First-principles data

RPBE on rescaled PBEsol geometries gives a freestanding (110) thin film (t = 3.99 nm) of CoAl (space group Pm3̄m, no. 221) (20 monolayers) (remark: this method missed its lab check on elements' work functions) a work function Φ of 4.73 eV.